* chalcopyrite CuGaSe2 (I-42d, tetragonal), V_{Ga}^0 center, Ga-rich conditions: r2SCAN (remark: ends as Cu on Ga's site beside a vacancy of Cu) defect formation enthalpy ΔH_f 1.66 eV